DFT results

[DFT (r2SCAN)] BaCaSn (space group P4/nmm): nearest neighbours (Ca–Sn) = 3.24 Å, nearest neighbours (Ba–Sn) = 3.54 Å
[DFT (r2SCAN)] VPd9Sb2 (space group P4/mmm): electrons per atom (filled shells, Sb 5p) = 3.1, band centre from the Fermi level (filled shells, Sb 5p) = -4.98 eV
[DFT (r2SCAN)] La3NiGa8Al2 (space group Pmmm): mean interband ε2 from 800 to 2500 nm = 30
[DFT (r2SCAN)] Zn3ScGaO6 (space group R3m): bulk over shear modulus = 2.96, longitudinal sound speed = 6.81 km/s, transverse sound speed = 3.29 km/s, mean sound speed = 3.70 km/s, Debye temperature = 488 K, minimum lattice thermal conductivity = 1.5 W/(m K)
[DFT (r2SCAN)] Sc3Ag2 (space group I4/mmm): states at the Fermi level per eV per atom of its element (Sc 3d) = 0.79, states at the Fermi level per eV per atom of its element (Ag 4d) = 0.055
[r²SCAN+rVV10] Ba2CeAcSe4 (space group P2/m): net moment = 0.00 μB/atom
[DFT (r2SCAN)] Ca5Ag2Bi (space group I4/mcm): magnetisation = 0.021 T, spin polarisation at Fermi level = 23 %
[r²SCAN+rVV10] Cs3Rb2BaI6 (space group C2/m): volume = 50.8 Å³/atom
[r²SCAN+rVV10] Ba2AgSi (space group R3m): log moment slope with log volume = -1.85, hydrostatic bulk modulus = 14.4 GPa
[DFT (r2SCAN)] Sc2RuAl4Ge2 (space group I4/mmm): colour CIELAB (L*) = 73, colour CIELAB (a*) = -1, colour CIELAB (b*) = 0.00, colour CIELAB (C*) = 1
[DFT (r2SCAN)] ScCuAuIn (space group F-43m) (remark: metallic, and in good metals electrons carry most of the heat): bulk over shear modulus = 3.41, longitudinal sound speed = 4.01 km/s, transverse sound speed = 1.84 km/s, mean sound speed = 2.07 km/s, Debye temperature = 237 K, minimum lattice thermal conductivity = 0.63 W/(m K)
[r²SCAN+rVV10 shifted to the HSE06 gap] Ba3GeSe4 (space group Pm): calculated onset above band gap = 0.03 eV, onset of direct absorption at 10 per μm = 1.99 eV, efficiency of an ideal solar cell 0.5 μm thick by direct absorption = 29.8 %
[DFT (r2SCAN)] Rh3S8 (space group R-3): elastic constant (C15) = 0.1 GPa
[DFT (r2SCAN)] BaCa6Mg6 (space group Immm): energy of formation = -0.04 eV/atom
[r²SCAN+U+rVV10] MnSO3·3H2O (space group P212121): mean Bader basin volume (Mn) = 10.2 Å³, mean Bader basin volume (H) = 1.6 Å³, mean Bader basin volume (S) = 11.1 Å³, mean Bader basin volume (O) = 15.8 Å³
[r²SCAN+rVV10] Ba2SrTe3 (space group P-3m1): elastic constant (C11) = 58.4 GPa, elastic constant (C12) = 17.4 GPa, elastic constant (C13) = 25.1 GPa, elastic constant (C33) = 51.6 GPa, elastic constant (C44) = 28.6 GPa, elastic constant (C14) = 10.9 GPa